DFT results

CH4 adsorbed at bare 4H-SiC (11-20) (coverage 0.93 per nm², intact) was studied in r2SCAN+rVV10, where its shortest nonbonded distance from adsorbate H to surface Si equals 2.22 Å and its largest change in C-H bond length on adsorption equals 0.016 Å.